Computed values

harmonic transition-state theory on optB88-vdW//rev-vdW-DF2 predicts that the reaction Ti(NH)I2* → Ti(NH)I* + I* on N/Ti-terminated TiN(100) (remark: the same calculation in rev-vdW-DF2 missed its lab check on barriers; no saddle was found on the path) has a 200 °C forward rate constant, log10(k/s⁻¹) of 4.5, a 300 °C forward rate constant, log10(k/s⁻¹) of 6.2, a 400 °C forward rate constant, log10(k/s⁻¹) of 7.3 and a log10 kb (s⁻¹ per site, unit coverages) at 300 °C of 12.7. harmonic transition-state theory on rev-vdW-DF2 predicts that the surface reaction CH₂CCHCCH_ads → CH₂CCH_ads + CHC_ads over Mo(111) (remark: this method missed its lab check on barriers) has a 200 °C forward rate constant, log10(k/s⁻¹) of 7.0, a 300 °C forward rate constant, log10(k/s⁻¹) of 8.2, a 400 °C forward rate constant, log10(k/s⁻¹) of 8.9, a log10 kb (s⁻¹ per site, unit coverages) at 300 °C of -1.2 and a log10 of the reactive sticking probability at 300 °C of 0.0. harmonic transition-state theory on optB88-vdW//rev-vdW-DF2 gives CH₂C(O)CH₂O* dissociation to CH₂C(O)CHO* + H* at the (111) surface of copper (remark: the same calculation in rev-vdW-DF2 missed its lab check on barriers) a 200 °C forward rate constant, log10(k/s⁻¹) of 3.6, a 300 °C forward rate constant, log10(k/s⁻¹) of 5.3, a 400 °C forward rate constant, log10(k/s⁻¹) of 6.5 and a log10 kb (s⁻¹ per site, unit coverages) at 300 °C of 6.7. harmonic transition-state theory on RPBE//rev-vdW-DF2 predicts that MoOCl₄* + Si* → MoOCl₃* + SiCl* on Si-terminated tetragonal MoSi₂(112) (remark: the surface itself rearranges) has a log10 of the forward rate constant in site⁻¹ s⁻¹ at 200 °C and unit coverages of 4.1, a log10 of the forward rate constant in site⁻¹ s⁻¹ at 300 °C and unit coverages of 5.6, a log10 of the forward rate constant in site⁻¹ s⁻¹ at 400 °C and unit coverages of 6.6 and a log10 kb (s⁻¹ per site, unit coverages) at 300 °C of 1.8. harmonic transition-state theory on r2SCAN+rVV10//rev-vdW-DF2 gives cyclo[CCCH₂CH₂CCH(O)CH₂CH₂]* + O* → cyclo[CCCH₂CH₂CH(O)CCHCH₂]* + OH* on Ir(211) (remark: the same calculation in rev-vdW-DF2 missed its lab check on barriers) a log10 of the forward rate constant in site⁻¹ s⁻¹ at 200 °C and unit coverages of -4.6, a log10 of the forward rate constant in site⁻¹ s⁻¹ at 300 °C and unit coverages of -1.5, a log10 of the forward rate constant in site⁻¹ s⁻¹ at 400 °C and unit coverages of 0.6 and a log10 kb (s⁻¹ per site, unit coverages) at 300 °C of -4.6. harmonic transition-state theory on rev-vdW-DF2 gives RuO(OH)* dissociation to RuO₂* + H* at the (10-11) surface of ruthenium (remark: this method missed its lab check on barriers) a 200 °C forward rate constant, log10(k/s⁻¹) of 5.4, a 300 °C forward rate constant, log10(k/s⁻¹) of 6.8, a 400 °C forward rate constant, log10(k/s⁻¹) of 7.8 and a log10 kb (s⁻¹ per site, unit coverages) at 300 °C of 2.9. harmonic transition-state theory on rev-vdW-DF2 predicts that the reaction Ru(tmm)(CO)2* → Ru(tmm)(CO)* + CO* on Al-terminated RuAl(100) (tmm: trimethylenemethane) (remark: this method missed its lab check on barriers; a bond is so stretched that an adsorbate may be little more than its pieces; the barrier may be far too high, as the path may not begin at the reactant's lowest pose) has a 200 °C forward rate constant, log10(k/s⁻¹) of -3.1, a 300 °C forward rate constant, log10(k/s⁻¹) of -0.4 and a 400 °C forward rate constant, log10(k/s⁻¹) of 1.4. harmonic transition-state theory on RPBE//rev-vdW-DF2 predicts that the bond-breaking step that turns adsorbed AlHCl into adsorbed AlH plus chlorine adatom on Al/Co-terminated CoAl(110) has a 200 °C forward rate constant, log10(k/s⁻¹) of -0.5, a 300 °C forward rate constant, log10(k/s⁻¹) of 1.8, a 400 °C forward rate constant, log10(k/s⁻¹) of 3.3 and a log10 kb (s⁻¹ per site, unit coverages) at 300 °C of 9.8. harmonic transition-state theory on rev-vdW-DF2 gives splitting of chemisorbed CH₃N into adsorbed CH₃ and a nitrogen adatom on Si-terminated Mo₃Si(110) (remark: this method missed its lab check on barriers) a 200 °C forward rate constant, log10(k/s⁻¹) of -5.2, a 300 °C forward rate constant, log10(k/s⁻¹) of -2.0, a 400 °C forward rate constant, log10(k/s⁻¹) of 0.3 and a log10 kb (s⁻¹ per site, unit coverages) at 300 °C of -1.4. harmonic transition-state theory on r2SCAN+rVV10//rev-vdW-DF2 predicts that the reaction Al(CH3CH(CH2)CH3)* → Al* + CH3CH(CH2)CH3* on Al/Rh-terminated RhAl(110) (remark: the same calculation in rev-vdW-DF2 missed its lab check on barriers) has a 200 °C forward rate constant, log10(k/s⁻¹) of -3.0, a 300 °C forward rate constant, log10(k/s⁻¹) of -0.3, a 400 °C forward rate constant, log10(k/s⁻¹) of 1.5 and a log10 kb (s⁻¹ per site, unit coverages) at 300 °C of 7.9. harmonic transition-state theory on r2SCAN+rVV10//rev-vdW-DF2 gives the reaction AlI* → Al* + I* on Al-terminated Al3Ti(110) (remark: the same calculation in rev-vdW-DF2 missed its lab check on barriers) a 200 °C forward rate constant, log10(k/s⁻¹) of 5.8, a 300 °C forward rate constant, log10(k/s⁻¹) of 7.0, a 400 °C forward rate constant, log10(k/s⁻¹) of 7.8, a log10 kb (s⁻¹ per site, unit coverages) at 300 °C of 8.5 and a log10 of the reactive sticking probability at 300 °C of 0.0. harmonic transition-state theory on RPBE//rev-vdW-DF2 gives the reaction CH3C* → CH3* + C* on Ni-terminated δ-Ni2Si(100) (axes b < a < c) a 200 °C forward rate constant, log10(k/s⁻¹) of 1.2, a 300 °C forward rate constant, log10(k/s⁻¹) of 3.4, a 400 °C forward rate constant, log10(k/s⁻¹) of 5.0 and a log10 kb (s⁻¹ per site, unit coverages) at 300 °C of 9.2. harmonic transition-state theory on RPBE//rev-vdW-DF2 predicts that Ta(CH₃O)* + CH₃O* formation from Ta(CH₃O)₂* on the (10-11) plane of ε-TaN with a terminating N layer has a 200 °C forward rate constant, log10(k/s⁻¹) of 4.9, a 300 °C forward rate constant, log10(k/s⁻¹) of 6.3, a 400 °C forward rate constant, log10(k/s⁻¹) of 7.4 and a log10 kb (s⁻¹ per site, unit coverages) at 300 °C of 6.4. harmonic transition-state theory on optB88-vdW//rev-vdW-DF2 gives the reaction Rh(CH2CHCH2)2(CH2CHCH)* → Rh(CH2CHCH2)2* + CH2CHCH* on Rh(111) (remark: the same calculation in rev-vdW-DF2 missed its lab check on barriers; the saddle has no imaginary mode on a rigid slab) a 200 °C forward rate constant, log10(k/s⁻¹) of 11.4, a 300 °C forward rate constant, log10(k/s⁻¹) of 11.7, a 400 °C forward rate constant, log10(k/s⁻¹) of 11.9 and a log10 kb (s⁻¹ per site, unit coverages) at 300 °C of 10.1. harmonic transition-state theory on RPBE//rev-vdW-DF2 gives CH₃CN* dissociation to CH₂CN* + H* at the (111) surface of nickel a 200 °C forward rate constant, log10(k/s⁻¹) of 2.6, a 300 °C forward rate constant, log10(k/s⁻¹) of 4.4, a 400 °C forward rate constant, log10(k/s⁻¹) of 5.7, a log10 kb (s⁻¹ per site, unit coverages) at 300 °C of 7.9 and a log10 of the reactive sticking probability at 300 °C of -8.0. harmonic transition-state theory on RPBE//rev-vdW-DF2 gives the reaction CoCl* → Co* + Cl* on Co/Si-terminated CoSi(100) precovered with 15.4 Si per nm² (supercell area of 1.17 nm²) (remark: the surface itself rearranges; the layer rearranges into a higher form than its reference, and a lower one may exist) a 200 °C forward rate constant, log10(k/s⁻¹) of 13.0, a 300 °C forward rate constant, log10(k/s⁻¹) of 13.1, a 400 °C forward rate constant, log10(k/s⁻¹) of 13.1 and a log10 kb (s⁻¹ per site, unit coverages) at 300 °C of 2.3. harmonic transition-state theory on RPBE//rev-vdW-DF2 predicts that CH₃NHCH* dissociation to CH₃NHC* + H* at the (0001) surface of cobalt has a 200 °C forward rate constant, log10(k/s⁻¹) of 13.0, a 300 °C forward rate constant, log10(k/s⁻¹) of 13.1, a 400 °C forward rate constant, log10(k/s⁻¹) of 13.1 and a log10 kb (s⁻¹ per site, unit coverages) at 300 °C of 5.1. harmonic transition-state theory on RPBE//rev-vdW-DF2 gives the reaction SiH* → H* + Si* on Si-terminated TiSi(210) (axes b < c < a) a 200 °C forward rate constant, log10(k/s⁻¹) of 10.3, a 300 °C forward rate constant, log10(k/s⁻¹) of 10.8, a 400 °C forward rate constant, log10(k/s⁻¹) of 11.2 and a log10 kb (s⁻¹ per site, unit coverages) at 300 °C of 10.1. harmonic transition-state theory on r2SCAN+rVV10//rev-vdW-DF2 gives the reaction Ti(N(CH3)2)4* → Ti(CH3NCH2)(N(CH3)2)3* + H* on Al-terminated γ-TiAl(110) (remark: the same calculation in rev-vdW-DF2 missed its lab check on barriers; DFT didn't follow the whole path; the slab's lower magnetic state isn't used) a 200 °C forward rate constant, log10(k/s⁻¹) of 1.5, a 300 °C forward rate constant, log10(k/s⁻¹) of 3.6, a 400 °C forward rate constant, log10(k/s⁻¹) of 5.0, a log10 kb (s⁻¹ per site, unit coverages) at 300 °C of -0.2 and a log10 of the reactive sticking probability at 300 °C of -4.3. harmonic transition-state theory on rev-vdW-DF2 predicts that the reaction Al(C2H5)3* → Al(C2H5)2* + C2H5* on Al/Ni-terminated NiAl(110) precovered with 6.4 CO per nm² (supercell area of 0.94 nm²) (remark: this method missed its lab check on clean surfaces' barriers; the saddle has no imaginary mode on a rigid slab; may be too fast, as any rise to the separated fragments isn't counted) has a 200 °C forward rate constant, log10(k/s⁻¹) of 7.5, a 300 °C forward rate constant, log10(k/s⁻¹) of 8.0, a 400 °C forward rate constant, log10(k/s⁻¹) of 8.4 and a log10 of the probability of reaction per impinging gas molecule at 300 °C, provided the layer does not block it of -4.1. harmonic transition-state theory on optB88-vdW//rev-vdW-DF2 gives the decomposition of adsorbed MoO₂(NH)Cl₂ to adsorbed MoO₂Cl₂ and NH over the Mo/N-terminated (001) surface of β-Mo₂N (remark: the same calculation in rev-vdW-DF2 missed its lab check on barriers) a 200 °C forward rate constant, log10(k/s⁻¹) of -1.3, a 300 °C forward rate constant, log10(k/s⁻¹) of 1.2, a 400 °C forward rate constant, log10(k/s⁻¹) of 2.9 and a log10 kb (s⁻¹ per site, unit coverages) at 300 °C of -10.3. harmonic transition-state theory on RPBE//rev-vdW-DF2 predicts that the surface reaction SiClN(CH₃)₂_ads → N(CH₃)₂_ads + SiCl_ads on TaSi₂(10-12), Si termination has a 200 °C forward rate constant, log10(k/s⁻¹) of 10.2, a 300 °C forward rate constant, log10(k/s⁻¹) of 10.7, a 400 °C forward rate constant, log10(k/s⁻¹) of 11.1 and a log10 kb (s⁻¹ per site, unit coverages) at 300 °C of 8.5. harmonic transition-state theory on rev-vdW-DF2 gives the reaction C2H4* → 2 CH2* on Si/Ti-terminated C54-TiSi2(131) (axes a < b < c) (remark: this method missed its lab check on barriers) a 200 °C forward rate constant, log10(k/s⁻¹) of -0.2, a 300 °C forward rate constant, log10(k/s⁻¹) of 2.2, a 400 °C forward rate constant, log10(k/s⁻¹) of 3.9, a log10 kb (s⁻¹ per site, unit coverages) at 300 °C of -1.7 and a log10 of the reactive sticking probability at 300 °C of -3.7. harmonic transition-state theory on rev-vdW-DF2 predicts that CHCHCHCHCC(a) → CCHCHCHCC(a) + H(a) on the Si-terminated (112) face of the tetragonal polymorph of WSi₂ (remark: this method missed its lab check on barriers; the surface itself rearranges) has a 200 °C forward rate constant, log10(k/s⁻¹) of 1.9, a 300 °C forward rate constant, log10(k/s⁻¹) of 3.9, a 400 °C forward rate constant, log10(k/s⁻¹) of 5.3 and a log10 kb (s⁻¹ per site, unit coverages) at 300 °C of 2.2. harmonic transition-state theory on RPBE//rev-vdW-DF2 predicts that the reaction Al(CH3CH(CH2)CH3)I2* → AlI2* + CH3CH(CH2)CH3* on Al/Sc-terminated Al3Sc(111) has a 200 °C forward rate constant, log10(k/s⁻¹) of 0.1, a 300 °C forward rate constant, log10(k/s⁻¹) of 2.3, a 400 °C forward rate constant, log10(k/s⁻¹) of 3.8, a log10 kb (s⁻¹ per site, unit coverages) at 300 °C of 7.1 and a log10 of the reactive sticking probability at 300 °C of -7.8. harmonic transition-state theory on RPBE//rev-vdW-DF2 predicts that the elementary step AlH₂(CH₃)* + * → AlH(CH₃)* + H* on θ-CuAl₂(001) with Al termination has a 200 °C forward rate constant, log10(k/s⁻¹) of 10.0, a 300 °C forward rate constant, log10(k/s⁻¹) of 10.6, a 400 °C forward rate constant, log10(k/s⁻¹) of 11.0, a log10 kb (s⁻¹ per site, unit coverages) at 300 °C of 11.6 and a log10 of the reactive sticking probability at 300 °C of 0.0. harmonic transition-state theory on RPBE//rev-vdW-DF2 gives the bond-breaking step that turns adsorbed CH₃CH(CH₃)NC(CH₂)NC(CH₃)CH₃ into adsorbed CH₃CH(CH₂)NC(CH₂)NC(CH₃)CH₃ plus hydrogen adatom on Ni/Si-terminated NiSi(111) a 200 °C forward rate constant, log10(k/s⁻¹) of -6.7, a 300 °C forward rate constant, log10(k/s⁻¹) of -3.3 and a 400 °C forward rate constant, log10(k/s⁻¹) of -0.9. harmonic transition-state theory on optB88-vdW//rev-vdW-DF2 predicts that the reaction CH2OH* → CH2* + OH* on W(110) (remark: the same calculation in rev-vdW-DF2 missed its lab check on barriers) has a 200 °C forward rate constant, log10(k/s⁻¹) of 11.6, a 300 °C forward rate constant, log10(k/s⁻¹) of 11.9, a 400 °C forward rate constant, log10(k/s⁻¹) of 12.1 and a log10 kb (s⁻¹ per site, unit coverages) at 300 °C of -3.4. harmonic transition-state theory on r2SCAN+rVV10//rev-vdW-DF2 predicts that the bond-breaking step that turns adsorbed C₂H₅ into adsorbed C₂H₄ plus hydrogen adatom on Al/Ir-terminated IrAl(110) (remark: the same calculation in rev-vdW-DF2 missed its lab check on barriers) has a 200 °C forward rate constant, log10(k/s⁻¹) of 8.2, a 300 °C forward rate constant, log10(k/s⁻¹) of 8.9, a 400 °C forward rate constant, log10(k/s⁻¹) of 9.4 and a log10 kb (s⁻¹ per site, unit coverages) at 300 °C of 1.1. harmonic transition-state theory on optB88-vdW//rev-vdW-DF2 gives the conversion of adsorbed CH₂CH and adsorbed oxygen into adsorbed C₂H₂ and adsorbed OH on Pt(111) (remark: the same calculation in rev-vdW-DF2 missed its lab check on barriers) a log10 of the forward rate constant in site⁻¹ s⁻¹ at 200 °C and unit coverages of 1.3, a log10 of the forward rate constant in site⁻¹ s⁻¹ at 300 °C and unit coverages of 3.4, a log10 of the forward rate constant in site⁻¹ s⁻¹ at 400 °C and unit coverages of 4.9 and a log10 kb (s⁻¹ per site, unit coverages) at 300 °C of 3.5. harmonic transition-state theory on rev-vdW-DF2 predicts that the reaction Mo((CH3)3CN)* → Mo(CH3C(CH2)(CH3)N)* + H* on Si-terminated Mo5Si3(110) (remark: this method missed its lab check on barriers) has a 200 °C forward rate constant, log10(k/s⁻¹) of -7.4, a 300 °C forward rate constant, log10(k/s⁻¹) of -3.9, a 400 °C forward rate constant, log10(k/s⁻¹) of -1.5 and a log10 kb (s⁻¹ per site, unit coverages) at 300 °C of -4.6. harmonic transition-state theory on rev-vdW-DF2 predicts that the dissociation step *CCC → *C2 + *C on the Si-terminated (111) facet of CoSi₂ (remark: this method missed its lab check on barriers; the surface itself rearranges) has a 200 °C forward rate constant, log10(k/s⁻¹) of 4.3, a 300 °C forward rate constant, log10(k/s⁻¹) of 5.9, a 400 °C forward rate constant, log10(k/s⁻¹) of 7.0 and a log10 kb (s⁻¹ per site, unit coverages) at 300 °C of 10.1.